At the DFT-r2SCAN level, Pt2B (Pnnm) shows a lattice constant b of 5.631 Å, a lattice constant c of 3.286 Å, a density of 16.91 g/cm³, a mean distance to the nearest neighbour of 2.158 Å, a shortest distance from Pt to its first shell of neighbours of 2.158 Å and a longest distance from Pt to its first shell of neighbours of 2.176 Å.

At the rev-vdW-DF2 level, Fe4STe3 (P4mm) shows a magnetic moment of 0.5 μB per atom.

According to mTASK, Ru7Ni (P-6m2) has a reflectance at 589 nm of 68.57 %, a refractive index at 589 nm of 4.867, an extinction coefficient at 589 nm of 5.246, a refractive index at 193 nm of 0.792 and an extinction coefficient at 193 nm of 2.727.

According to MACE-MPA-0 (machine-learned potential), GaPtMg (P63/mmc) has a formation energy of -0.7 eV per atom.

At the GAM level, BaSrCrNbO6 (F-43m) (spins alternating (111) planes) shows a largest spin moment on one atom of 2.900 μB and an energy relative to the ferromagnetic start of -28.84 meV per Cr atom.

According to DFT-HSE06, TiPt (Pnma) (remark: doubtful: it includes the strain energy of another functional's geometry) has an energy relative to the P213 structure of -151.9 meV/atom.

According to DFT-PBEsol, Ti5Ge3O (P63/mcm) has a density of states within about 0.4 eV of the Fermi level of 0.567 states/eV per atom.

According to WC, LiScBaTe3 (P21/m) (remark: doubtful) has a hole mass (harmonic mean over directions) of 0.497 m_e.

At the DFT-PBEsol level, Ti3CrC2N2 (P-6m2) shows a reflectance at 589 nm of 47.12 %, a refractive index at 589 nm of 3.553, an extinction coefficient at 589 nm of 2.479, a refractive index at 193 nm of 1.992 and an extinction coefficient at 193 nm of 1.837.

At the DFT-PBEsol level, Zn6Te5Se (C2/m) shows a volume of 22 Å³ per atom.

According to DFT-r2SCAN, Hg3BiI3 (Pm) (-4.5% uniaxial strain along [010], other dimensions held) has a mean distance to the nearest neighbour of 2.834 Å, a shortest distance from Hg to its first shell of neighbours of 2.757 Å and a longest distance from Hg to its first shell of neighbours of 3.219 Å.

At the SevenNet-l3i5 (machine-learned potential) level, ScRhGe (P-62m) (+1.6% uniaxial strain along [11-20]) shows an energy relative to the unstrained cell of 1.473 meV/atom and a uniaxial stress, positive in tension of 1.758 GPa.

According to DFT-PBEsol, B2SbAs (Cm) (under uniaxial strain of +1% in the [100] direction) has a volume of 16 Å³ per atom.

According to DFT-HSE06, NiPt2Fe (P4/mmm) has a computed band gap of 0.0 eV.

According to DFT-PBEsol, VTa2HfC3 (R3m) has a formation energy of -0.6 eV per atom.

At the PET-MAD-S 1.6+D3(BJ) (machine-learned potential) level, β-CuRbC2 shows an elastic constant C44 of 1.59 GPa and a Poisson's ratio (Hill average) of 0.283.

According to DFT-PBEsol, CuKRbP (P21/m) has a formation energy of -0.3 eV per atom.

At the DFT-r2SCAN level, LaAgO (P4/nmm) shows a volume of 21 Å³ per atom.

According to DFT-PBEsol, Mn2N (P-31m) has a lowest optical phonon at the zone centre (negative if imaginary) of 175.8 cm⁻¹.

According to SevenNet-l3i5 (machine-learned potential), Al2Mg3S5Se (R3) has a formation energy of -1.2 eV per atom.

According to DFT-HSE06, W2Hf2SSe7 (P3m1) (remark: doubtful: it includes the strain energy of another functional's geometry) has a formation energy of -0.9 eV per atom.

At the DFT-r2SCAN level, Fe2Mn7O6 (C2/m) shows a mean distance from the Fe site to its 10 nearest neighbours of 2.708 Å.

According to DFT-r2SCAN, MgRb2Po2 (Ibam) has a volume of 44 Å³ per atom.

At the DFT-PBEsol level, InKF3 (R-3) shows a hole mass (harmonic mean over directions) of 1.937 m_e, a shear modulus (Hill average) of 10.07 GPa, a Young's modulus (Hill average) of 27.51 GPa, an elastic constant C11 of 60.36 GPa and an elastic constant C12 of 37.05 GPa.

At the DFT (LDA) level, Cu3AgSe2 (C2/m) shows a density of states within about 0.4 eV of the Fermi level of 0.144 states/eV per atom.

At the N12 level, Mg3CdS3Te (R3m) shows an elastic constant C13 of 34.73 GPa, an elastic constant C33 of 87.98 GPa, an elastic constant C44 of 16.03 GPa, a Poisson's ratio (Hill average) of 0.344, a longitudinal speed of sound in a polycrystal of 4.733 km/s and a transverse speed of sound in a polycrystal of 2.309 km/s.

According to rev-vdW-DF2, WRe2S4Te2 (P3m1) has a density of 8.167 g/cm³, a mean distance to the nearest neighbour of 2.512 Å, a lattice constant a of 3.363 Å, a lattice constant c of 19.51 Å and a mean distance from the Re site to its 6 nearest neighbours of 2.413 Å.

According to DFT-HSE06, Mg2SeS (P-4m2) (under uniaxial strain of -1% in the [100] direction) has a volume of 24 Å³ per atom.

At the DFT-PBEsol level, β-MoSi2 (remark: doubtful: the gap is so narrow that the bands may be crossed or inverted) shows a computed band gap of 0.0 eV.

At the vdW-DF level, Cd2HgS2Te (Imm2) shows an electron effective mass of 0.06 electron masses.

At the DFT-PBEsol level, In2CuAg3 (Amm2) shows a lattice constant a of 4.577 Å, a lattice constant b of 3.106 Å, a lattice constant c of 14.70 Å, a density of 9.804 g/cm³ and a mean distance to the nearest neighbour of 2.835 Å.

According to HSE06+BSE, Sr4BaO5 (I4/m) has a refractive index at 589 nm with excitons of 1.982.